Calculated properties

- m-ZrO2, titanium-magnesium pair (Ti_Zr–Mg_Zr), in the q = 0 charge state: DFT (r2SCAN) (remark: such values missed their lab check) initial-state O 1s binding-energy shift from the perfect crystal (one atom 4.1 Å from the defect's centre, the higher in value of 2 sorts there) -0.19 eV, initial-state O 1s binding-energy shift from the perfect crystal (one atom 6.1 Å from the defect's centre) 0.25 eV
- β-Ga2O3 in C2/m, #12, nickel at the gallium position (Ni_Ga), +1 charge state, on the gallium site with 6 oxygen neighbors between 1.94 and 2.07 Å: DFT (r2SCAN) (remark: such values missed their lab check) initial-state O 1s binding-energy shift from the perfect crystal (one atom 1.9 Å from the defect's centre, the lower in value of 2 sorts there) 0.90 eV, initial-state O 1s binding-energy shift from the perfect crystal (mean over 5 atoms 1.9 Å from the defect's centre, the higher in value of 2 sorts there) 1.10 eV
- monoclinic HfO2 in P21/c, Ba on Hf's site next to N on O's site, charge +3, on the O site with 3 Hf at 2.04 to 2.14 Å: DFT (r2SCAN) (remark: such values missed their lab check) initial-state O 1s binding-energy shift from the perfect crystal (one atom 1.7 Å from the defect's centre) 4.60 eV, initial-state O 1s binding-energy shift from the perfect crystal (one atom 1.8 Å from the defect's centre) 4.64 eV, initial-state O 1s binding-energy shift from the perfect crystal (one atom 2.9 Å from the defect's centre, the lower in value of 2 sorts there) 0.19 eV, initial-state O 1s binding-energy shift from the perfect crystal (one atom 2.9 Å from the defect's centre, the higher in value of 2 sorts there) 1.11 eV, initial-state O 1s binding-energy shift from the perfect crystal (one atom 3.0 Å from the defect's centre) 0.26 eV, initial-state O 1s binding-energy shift from the perfect crystal (one atom 3.2 Å from the defect's centre, the lower in value of 2 sorts there) 0.17 eV
- bixbyite Y2O3, fluorine-calcium pair (F_O–Ca_Y), q = 0, Y site (6 × O, 2.28 Å): DFT (r2SCAN) (remark: such values missed their lab check) initial-state O 1s binding-energy shift from the perfect crystal (mean over 2 atoms 2.4 Å from the defect's centre) -0.21 eV, initial-state O 1s binding-energy shift from the perfect crystal (mean over 2 atoms 2.8 Å from the defect's centre) -0.30 eV, initial-state O 1s binding-energy shift from the perfect crystal (one atom 3.5 Å from the defect's centre, the lower in value of 2 sorts there) -0.29 eV, initial-state O 1s binding-energy shift from the perfect crystal (mean over 2 atoms 3.5 Å from the defect's centre, the higher in value of 2 sorts there) 0.13 eV, initial-state O 1s binding-energy shift from the perfect crystal (one atom 3.7 Å from the defect's centre, the lower in value of 2 sorts there) 0.02 eV, initial-state O 1s binding-energy shift from the perfect crystal (one atom 3.7 Å from the defect's centre, the higher in value of 2 sorts there) 0.13 eV
- alpha-Al2O3 in R-3c, #167, hafnium-hafnium pair (Hf_Al–Hf_Al), in the q = -2 charge state: DFT (r2SCAN) (remark: such values missed their lab check) initial-state O 1s binding-energy shift from the perfect crystal (one atom 1.5 Å from the defect's centre) -1.28 eV, initial-state O 1s binding-energy shift from the perfect crystal (mean over 2 atoms 2.4 Å from the defect's centre) -0.92 eV, initial-state O 1s binding-energy shift from the perfect crystal (one atom 2.5 Å from the defect's centre) -0.61 eV, initial-state O 1s binding-energy shift from the perfect crystal (one atom 2.6 Å from the defect's centre) -0.85 eV, initial-state O 1s binding-energy shift from the perfect crystal (one atom 3.0 Å from the defect's centre) -0.74 eV, initial-state O 1s binding-energy shift from the perfect crystal (mean over 3 atoms 3.1 Å from the defect's centre) -0.74 eV
- alpha-SnO, indium-indium pair (In_Sn–In_Sn), in the q = 0 charge state: DFT (r2SCAN) (remark: such values missed their lab check) initial-state O 1s binding-energy shift from the perfect crystal (mean over 2 atoms 2.8 Å from the defect's centre) -0.12 eV, initial-state O 1s binding-energy shift from the perfect crystal (mean over 2 atoms 2.9 Å from the defect's centre) -0.12 eV, initial-state O 1s binding-energy shift from the perfect crystal (mean over 4 atoms 3.8 Å from the defect's centre) -0.11 eV
- wurtzite BeO, fluorine-fluorine pair (F_O–F_O), in the q = 0 charge state: DFT (r2SCAN) (remark: such values missed their lab check) initial-state O 1s binding-energy shift from the perfect crystal (one atom 3.9 Å from the defect's centre) -0.28 eV, initial-state O 1s binding-energy shift from the perfect crystal (one atom 4.0 Å from the defect's centre) -0.02 eV